{"formula": "defect chalcopyrite CdAl2Te4", "sg": "I-4", "case": "-1.5% biaxial strain in the (001) plane", "xc": "LDA", "hole effective mass (harmonic mean over directions) [m_0]": 0.261, "E(ε) − E(0) [meV/atom]": 1.912, "mean in-plane stress (negative in compression) [GPa]": -0.660}
{"formula": "Hf3SiO8", "sg": "No. 38", "xc": "PBEsol", "remark": "doubtful", "hole effective mass (harmonic mean over directions) [m_0]": 2.371}
{"formula": "LiMnRhO4", "sg": "Imma", "xc": "PBEsol", "hole effective mass (harmonic mean over directions) [m_0]": 1.457, "max. atomic spin moment ms [μ_B]": 2.447}
{"formula": "MgHfS3 (magnesium hafnium sulfide)", "sg": "No. 99", "xc": "PBEsol", "remark": "doubtful", "hole effective mass (harmonic mean over directions) [m_0]": 0.734}